Calculated properties

HSE06 (relaxed in HSE06) + transition-state theory with r2SCAN prefactors predicts that a single H atom trapped in an O vacancy in low-density amorphous InGaZnO$_{4}$ (5.53 g cm⁻³) (mean of the values at the individual sites) (remark: a learned potential made the glass; not checked against measurements) has a log10 of the lowest-barrier hop's rate per second (charge +1, H moves among the metals, at 100 °C) of -5.7, a log10 of the lowest-barrier hop's rate per second (charge +1, H moves among the metals, at 250 °C) of -0.2 and a log10 of the lowest-barrier hop's rate per second (charge +1, H moves among the metals, at 400 °C) of 2.9. HSE06-D3(BJ)//r2SCAN+rVV10 gives the reaction O-SiH(NMe2)2* → O-SiH2(NMe2)* + MeN=CH2 (β-hydride elimination; following O-H* + SiH(NMe2)3 → O-SiH(NMe2)2* + HNMe2; the grafted Si is bonded to one O of the surface) on α-cristobalite SiO$_{2}$(101) surface with a single-silanol density of 4.9 nm⁻² (slab model with a 1.63 nm² lateral cell) (remark: not checked against measurements; a lower path may exist) an activation barrier of 3.12 eV and a reverse barrier (from the adsorbed products) of 1.47 eV.